[r²SCAN+rVV10] otherwise H-covered Si(001)-2×1, reaction SiH3CH3(g) → SiH3* + CH3* (dissociative adsorption) at neighbouring atoms of two dimers in one row (bare Si and bare Si), 2.36 nm² cell: product-state bond length of the newly formed Si–Si bond = 2.34 Å, d(C-Si) of the new bond, product = 1.89 Å